Calculated properties

the reaction Ru(EtCp)(dmpd)* + O* → Ru(dmpd)* + cyclo[C(CH2CH3)(O)CHCHCHCH]* on Ru(0001) precovered with 5.0 O per nm², 1.59 nm² cell, dmpd: 2,4-dimethylpentadienyl | optB88-vdW//rev-vdW-DF2 (remark: the same calculation in rev-vdW-DF2 missed its lab check on clean surfaces' barriers; a lower path, on which other bonds change too, may exist; DFT didn't follow the whole path; the clean surface's cell may differ in width; the clean surface's value is doubtful; it binds differently on the clean surface) | transition-state destabilisation relative to the clean surface, both energies referenced to the gas (positive = less stable): -0.11 eV
reaction Al(N(CH3)3)* → Al* + N(CH3)3* on Rh(111) precovered with 11.9 AlF per nm², in-plane cell area 1.01 nm² | rev-vdW-DF2 (remark: this method missed its lab check on clean surfaces' barriers; the layer rearranges into a higher form than its reference, and a lower one may exist; the search may have missed a lower arrangement of the layer; only an estimate, as no saddle converged; it binds differently on the clean surface) | transition-state destabilisation relative to the clean surface, both energies referenced to the gas (positive = less stable): 2.68 eV